First-principles data

Task: estimate the RPBE result for a 4-atom iridium cluster supported on bare β-Mo2N(001) (most stable configuration found, no reaction with the surface) (remark: the same calculation in r2SCAN+rVV10 missed its lab check; rests on an intact structure that is metastable against reacting with the surface).
Answer: energy released per atom when isolated adatoms aggregate into the cluster (positive if exothermic) -0.07 eV, single-atom removal energy, referenced to an isolated adatom on the surface 0.04 eV, formation energy per atom relative to the bulk metal 0.93 eV, binding energy per atom relative to free atoms (positive = bound) 5.60 eV and E_2 + E_2 − EN (adsorbed clusters, N the total number of atoms) 1.74 eV

Task: estimate the r2SCAN result for tetragonal Pd5AgP (P4/mmm).
Answer: a-axis lattice constant 3.930 Å and lattice parameter c 6.925 Å